Simulation summary

compound  method  nearest-neighbor Cu distance at the saddle point of the minimum-barrier hop [Å]  height h at the TS of the most favorable hop, above the top atom of the clean surface [Å]  Bader charge at the transition state of the lowest-barrier hop [e]  unsigned Hirshfeld spin moment of the adatom in the transition state for the easiest hop [Bohr magnetons]
a single Nb adatom on Cu(111)  r2SCAN+rVV10  2.46  1.95  0.64  2.87